DFT results

Task: estimate the PW91 result for P at the N position in delta′-NbN [P6₃/mmc] (25% P).
Answer: DOS near E_F (about ±0.4 eV) 0.401 states/eV per atom

Task: estimate the PET-OMAD-S (machine-learned potential) result for a neutral vacant Ni site (site 1 of 2) in Ni₃Al₅ [C2/m] (32-atom cell, Al-rich).
Answer: energy of formation 1.0 eV

Task: estimate the r2SCAN result for Sr at the Ca position in rorisite (CaFCl) [P4/nmm] (1 in 8).
Answer: unit-cell parameter a 3.909 Å, unit-cell edge length c 6.880 Å, average nearest-neighbor distance at the 4-coordinate dopant site 2.482 Å and change in cell volume per atom 2.117 %

Task: estimate the r2SCAN result for a ZrTiW₂N₂(010) slab [Amm2] (7.0 Å film) (remark: doubtful: the cell's symmetry or starting geometry may have kept it from a lower structure).
Answer: electron work function 4.4 eV

Q: What does MACE-MPA-0 (machine-learned potential) give for a neutral vacant C site in calcite CaCO₃ [R3̄c] (30-atom cell, from the pure elements)?
A: The energy of formation is 7.0 eV.

Task: estimate the LDA result for Sc₂InY₂N₅ [Immm].
Answer: theoretical minimum direct band gap 0.550 eV

Task: estimate the MACE-MPA-0 (machine-learned potential) result for TiVSi4 [Amm2].
Answer: shear modulus (VRH average) 89.15 GPa and modulus of elasticity (Hill average) 216.4 GPa

Task: estimate the PBEsol result for neutral antisite Mg on the Zn sublattice in Mg₂ZnO₃ [P3̄m1] (24-atom cell, from the pure elements).
Answer: energy of formation -2.9 eV